We ran r2SCAN on Sc2ZrPdO (P4/mmm) and found that its real part of the relative permittivity at 633 nm is 2.7 and its imaginary part of the relative permittivity at 633 nm is 15.